DFT results

r2SCAN gives CdZr3S (Cmcm) an incompressibility of 114 GPa. PET-OMAD-S (machine-learned potential) predicts that TaSn2 (P6422) has an incompressibility of 128 GPa.